Q: What does B3LYP-D4/C-PCM give for the second reaction intermediate for Si–N bond cleavage by HF in the silicon nitride cluster model SiF₃-N(SiH₃)₂ in aqueous solution (2 further explicit waters, etchant at 1 mol/L, associative path; at this point: adduct)?
A: The length of the Si–N bond to the leaving group is 1.948 Å.

Q: What does rev-vdW-DF2 give for the reaction Cu(CH3N(CH3)CH2C(CH3)O)* → Cu* + CH3N(CH3)CH2C(CH3)O* on Al/Cu-terminated η2-CuAl(001) (axes b < c < a) (remark: the saddle has no imaginary mode on a rigid slab)?
A: The Cu-N bond length in the transition state (breaking bond) is 2.66 Å, the net charge on the adsorbate at the saddle point (Bader partitioning) is -2.06 e and the ZPE difference between transition state and initial state is -0.04 eV.

Task: estimate the DFT-r2SCAN result for an O atom (bonded to 3 Zn; 2.60 Å from the defect) at interstitial H (charge -1; as H on metal; nearest metals Zn at 1.7 Å, Zn at 1.7 Å, Zn at 2.9 Å, Zn at 3.1 Å and Zn at 3.2 Å) in amorphous In-Zn-O with In:Zn = 1:5 (remark: not checked against measurements; a learned potential made the glass; usually not the lowest form at this charge; without the cell's charged background, about 0.2 eV higher per unit of positive charge; with the core hole its sign may differ).
Answer: initial-state O 1s core-level binding energy shift relative to the O average in the defect-free film -0.85 eV and initial-state O 1s core-level shift (CLS) from the same atom's binding energy in the pristine structure -0.17 eV

Task: estimate the r²SCAN on r²SCAN+rVV10 geometries result for an O atom (in C11H19O2; bonded to C, and to Hf of the surface; accepting an H bond from O; one of 2 alike) of reacted 2,2,6,6-tetramethyl-3,5-heptanedione (enol) (split into C11H19O2 (on Hf) and H (on O)) on hydroxylated monoclinic HfO₂(-111) surface (2.3 terminal OH/nm², 2.3 bridging OH/nm²) (surface coverage 0.57 nm⁻²) (remark: other products may be lower).
Answer: Bader charge on O in the ground state -1.28 e, final-state partial charge on O from Bader analysis, including the charge of the core hole -0.76 e, change in adsorbate Bader electron population from the ground state to the core-hole state (overestimates electron transfer) 0.18 and range of initial-state O 1s core-level shifts among like atoms (max − min) 0.22 eV

Q: What does r²SCAN+rVV10 on r²SCAN geometries give for brittle cleavage parallel to the (001) crystallographic plane of titanium digermanide (TiGe₂) [Fddd, no. 70] (C54 cell with b < a < c, bulk layer spacing d = 2.19 Å at the cleavage plane, two mixed Ti–Ge surfaces) (remark: not checked against measurements)?
A: The rigid decohesion energy (sum over both surfaces, no relaxation) is 3.94 J m⁻² and the critical stress σc for rigid cleavage, estimated at the r²SCAN peak-stress opening is 28.9 GPa.

Q: What does r²SCAN-D4/SMD//B3LYP-D4 give for the aqueous cleavage of the Mo-O bond of MoO2(OH)-OMoO2OH (a cluster model of MoO3) by HF2⁻ (4 further explicit waters, etchant at 1 mol/L, a path on which the metal first binds the new group) (remark: this method missed its lab check; includes the metal's uptake of water; the metal may hold too few waters; forms with a further bridge, which can be much lower, were left out)?
A: The Gibbs free energy of the third intermediate (bond intact, new non-water ligand on the metal) relative to the separated reactants at 25 °C is -44.0 kJ mol⁻¹, the ΔG(TS4) vs. separated reactants (Mo–O cleavage, 25 °C) is -27.5 kJ mol⁻¹ and the ΔG of the product complex vs. separated reactants (25 °C) is -54.2 kJ mol⁻¹.

Q: What does PBEsol (partly with r²SCAN force constants) + T-matrix and Boltzmann transport give for a substitutional Si impurity at the Te site (Si_Te) in cubic zinc telluride (q = -2, without phonon-carrier scattering) (remark: the same calculation in r2SCAN missed its lab check on dopants that give free carriers; the defect's scattering is probably a little low; the change in the bonds probably reaches beyond the atoms calculated)?
A: The phonon thermal conductivity at 300 K and a defect density of 1 × 10¹⁷ cm⁻³ is 21.6 W/m·K, the lattice thermal conductivity κL (300 K, 1e18 defects/cm³) is 21.5 W/m·K, the phonon thermal conductivity at 300 K and a defect density of 1 × 10¹⁹ cm⁻³ is 20.7 W/m·K, the lattice thermal conductivity at 300 K for a defect concentration of 1 × 10²⁰ cm⁻³ is 15.8 W/m·K and the phonon thermal conductivity at 300 K and a defect density of 1 × 10²¹ cm⁻³ is 6.61 W/m·K.

Task: estimate the DFT-PBEsol result for the band of the in-plane vibration of H bonded to three Ru (the higher in wavenumber of 2 such; one mode per cell) at the reacting site after the step Pt(MeCp)Me3 → C9H15Pt* + H* (Pt(MeCp)Me3 dissociates at a C-H bond of the ring's methyl) on Ru(0001), with a quarter layer of O in hcp hollows (2×2) (1.0 nm² cell) (remark: not checked against measurements; the product may have lower forms).
Answer: out-of-plane IR intensity per cell 0.8 km/mol

Q: What does LAK on r²SCAN geometries give for an In atom (neighbours O at 2.08, 2.13, 2.21, 2.30 and 2.30 Å; H at 2.09 Å; nearest metal Zn at 3.16 Å; 2.07 Å from the defect) at an O vacancy holding two H (charge 0; as two H on metals; the missing O was bonded to 4 In; nearest metals In at 2.1 Å, In at 2.2 Å, In at 2.5 Å, In at 2.5 Å and Ga at 3.6 Å) in non-crystalline In–Ga–Zn oxide with [In]:[Ga]:[Zn] = 3:1:2 (remark: such values missed their lab check, which had only other elements; a learned potential made the glass)?
A: The ¹¹⁵In NQCC (C_Q) is 223 MHz and the η (EFG) is 0.70.

Q: What does r²SCAN+rVV10 give for one O₂ molecule on free-standing graphene with an O_4V_2 defect (a divacancy whose 4 rim atoms are O) (at the equilibrium physisorption geometry)?
A: The perpendicular distance d of the centre of mass from the sheet's central plane is 2.69 Å, the lateral center-of-mass offset from the defect center is 0.86 Å, the acute angle between the molecular axis and the sheet normal is 79 deg, the Bader charge of the molecule is -0.05 e, the shortest interatomic distance between the molecule's oxygen and the sheet's carbon is 3.05 Å and the closest approach of the molecule's O atoms to the sheet's O atoms is 3.03 Å.

Task: estimate the DFT-r2SCAN result for Si impurity in the Σ5 (001) twist GB of fcc Al (solute on the Al site 1.2 Å away from the interface plane, boundary area of 0.80 nm² per solute atom) (remark: this method missed its lab check).
Answer: energy of the segregated solute minus that of the solute on a substitutional site in bulk Al -0.28 eV

Task: estimate the DFT-PBEsol result for Mo_4 cluster on the clean m-ZrO₂(-111) surface (most stable configuration found, no reaction with the surface) (remark: the same calculation in r2SCAN+rVV10 missed its lab check; rests on an intact structure that is metastable against reacting with the surface).
Answer: Eb/n relative to isolated adatoms (positive = attractive) 2.45 eV and energy cost of splitting off one atom as an isolated adatom 3.51 eV

Task: estimate the RPBE on rescaled r²SCAN geometries result for an unsupported Ø 1.03 nm nanowire with [100] axial orientation, made of zirconium(III) nitride (ZrN) [Fm-3m, no. 225] (Zr₁₆N₁₆ per period, 32 atoms in total) (remark: not checked against measurements).
Answer: excess energy with respect to bulk at 0 K 0.438 eV per atom and excess energy normalized by the nominal surface area at 0 K 1.49 J m⁻²

Q: What does r²SCAN + Landauer transport give for the asymmetric 33.6° grain boundary (-2 -13 5)/(-3 -3 2) (Σ33) in L12 Zr3Al (remark: this method missed its lab check on pure metals' clean boundaries; a lower structure may exist; may depend on the cell's size)?
A: The area-specific resistance is 3.03 fΩ m², the 1 − T̄ for electrons incident from the (-2 -13 5) grain (T̄ = mean transmission probability) is 61.2 %, the 1 − T̄ for electrons incident from the (-3 -3 2) grain (T̄ = mean transmission probability) is 60.0 % and the G/A (Landauer) is 0.2002 ×10¹⁵ S/m².

Task: estimate the DFT-r2SCAN result for an O atom (bonded to 3 In and 1 Ga; 3.34 Å from the defect) at interstitial H (charge -1; as a hydroxyl; nearest metals In at 2.6 Å, In at 2.7 Å, In at 2.7 Å, In at 3.0 Å and In at 3.1 Å) in non-crystalline In–Ga–Zn oxide with [In]:[Ga]:[Zn] = 4:1:1 (remark: such values missed their lab check; a learned potential made the glass; it may ionize in a larger cell; metals trap two of the electrons, and in HSE06 such forms are almost never as stable as charge +1).
Answer: nuclear quadrupole coupling constant C_Q of ¹⁷O 2.46 MHz and η (EFG) 0.62

Q: What does DD-PBE0 on HSE06 geometries give for B on Si's site next to N on O's site in HfSiO4 [I41/amd] (charge +3, spin 1/2, about C1 symmetry)?
A: The combined contribution of all boron atoms to the net spin magnetisation is 0.00 electrons, the combined contribution of all hafnium atoms to the net spin magnetisation is 0.03 electrons, the combined contribution of all nitrogen atoms to the net spin magnetisation is 0.71 electrons, the combined contribution of all oxygen atoms to the net spin magnetisation is 0.26 electrons and the combined contribution of all silicon atoms to the net spin magnetisation is 0.00 electrons.